Experimentally, unstrained NbSi2 (P6222) has a band gap of 0 eV (a metal, no gap). C11b NbSi2 (+6.75% shear deformation between [100] and [001]) was studied in vdW-DF-cx, where its computed band gap equals 0.00 eV.

Within hybrid DFT (HSE06), SrAg4Zn (P-6m2) (+3% biaxial strain in the (0001) plane, other dimensions held) is found to have a computed band gap of 0.00 eV.

Within hybrid DFT (HSE06), trigonal ordered In0.25Ga0.75P (P3m1) (under biaxial strain of -2% in the (10-10) plane) is found to have a computed band gap of 1.54 eV.

Within MS-B86bl, trigonal In3CuAg8 (P3m1) is found to have a computed band gap of 0.00 eV.

Within DFT (r2SCAN), trigonal Bi4In2CuAu (P3m1) (under biaxial strain of +1% in the (0001) plane) is found to have a computed band gap of 0.00 eV.

Measurements on unstrained As2S3 (monoclinic, P21/c) find a band gap of 2.6 eV. orpiment (As2S3) (P2_1/c) (under biaxial strain of -1% in the (010) plane) was studied in HSE06+D3(BJ), where its computed band gap equals 2.73 eV.

tetragonal Mo5W2Ta (P4_2/mmc) was studied in PBEsol+DMFT, where its computed band gap equals 0.00 eV.

CaAs (P63/mmc) (started as wurtzite) was studied in r2SCAN+D3(BJ), where its computed band gap equals 0.00 eV.

tetragonal Fe2Gd2O3Se2 (I4/mmm) was studied in hybrid DFT (HSE06) (remark: doubtful), where its computed band gap equals 1.02 eV.

Within HSEsol, monoclinic HgSn2Pb2S5 (Cm) (under biaxial strain of +1% in the (001) plane) is found to have a computed band gap of 0.89 eV.

Within DFT (LDA), tetragonal IrFeLaSi2 (I-4m2) is found to have a computed band gap of 0.00 eV.

Within DFT (r2SCAN), pyrochlore Ta2Ca2O7 (under biaxial strain of -1% in the (001) plane) is found to have a computed band gap of 2.70 eV.

trigonal TlMgO6Br (P312) (lattice fixed to that of MgTlO6I) was studied in TASK (remark: doubtful: so small a gap may close between the k-points), where its computed band gap equals 0.06 eV.

Y3Pd2Mg4 (C2/m) (on the lattice of Y3Pd2Zn4) was studied in DFT (PBEsol), where its computed band gap equals 0.00 eV.

tetragonal Co4TaGe6 (I-42m) was studied in hybrid DFT (HSE06), where its computed band gap equals 0.00 eV.

trigonal PbFeTeO6 (P-31m) was studied in mBEEF, where its computed band gap equals 0.00 eV.

In the lab, Sc2O3 (Ia-3) shows a band gap of 5.7 eV. rhombohedral Sc2O3 (R3m) was studied in HSEsol, where its computed band gap equals 4.53 eV.

Within DFT (PBEsol), tetragonal MgSnPbSe3 (I4mm) is found to have a computed band gap of 0.27 eV.

SiTe2 (I4/mcm) was studied in HSEsol, where its computed band gap equals 0.90 eV.

Within BEEF-vdW, orthorhombic CdSr2AsSb (Cmc2_1) is found to have a computed band gap of 0.52 eV.

Within TASK, orthorhombic Al2AuIn3Sb6 (Pmm2) (lattice fixed to that of In3GaAl2Sb6) is found to have a computed band gap of 0.00 eV.

Within rVV10, monoclinic Nb2FeS6 (Cm) (Cm site ordering, fraction of unlike pairs = 67%) is found to have a computed band gap of 1.07 eV.

Within hybrid DFT (HSE06), orthorhombic ordered Rb0.5K0.5CO (Cmcm) (ε_[010] = +3%, uniaxial) is found to have a computed band gap of 3.32 eV.

Within hybrid DFT (HSE06), monoclinic Ni2PtPdTi4Si4 (Pm) is found to have a computed band gap of 1.00 eV.

Within hybrid DFT (HSE06), CsKZn2P2 (P-3m1) is found to have a computed band gap of 1.39 eV.

Within DFT (r2SCAN), rhombohedral Co7Mn6 (R-3m) is found to have a computed band gap of 0.00 eV.

Within DFT (PBEsol), monoclinic CuPt4NiCo4 (Cm) (under 4.5 GPa) is found to have a computed band gap of 0.00 eV.

Within hybrid DFT (HSE06), orthorhombic B2PSb (Pmc2_1) is found to have a computed band gap of 0.87 eV.

Measurements on Mg0.5Zn0.5O (alloy) find a band gap of 4.5 eV (film, metastable solid solution). Within hybrid DFT (HSE06), trigonal ordered Mg0.5Zn0.5O (P3m1) (ε_[11-20] = -3%, uniaxial) is found to have a computed band gap of 3.45 eV.

ScSeF (Pmmn) was studied in evGW@r2SCAN, where its computed band gap equals 3.48 eV.

Within hybrid DFT (HSE06), tetragonal PbMnSr (P4/nmm) (remark: not the ground state) is found to have a computed band gap of 0.00 eV.

rhombohedral Rh3IrZr2 (R-3m) was studied in vdW-DF-C09, where its computed band gap equals 0.00 eV.